DFT results

Crystal	Space group	Theory	Remark	E_mix (ref. MgZr3 and MgIn3, both I4/mmm) [meV per atom]
Mg-Zr-In compound MgZr2In	Fmmm, #69	DFT-LDA	doubtful: it includes the strain energy of another functional's geometry	-211.6